{"compound": "HZO (HfZrO4)", "space_group": "Cmmm", "system": "[100] axis strained uniaxially by +2%", "method": "DFT-PBEsol", "longest Hf–neighbour distance in the first coordination sphere [Å]": 2.111, "average transverse strain [%]": -0.262}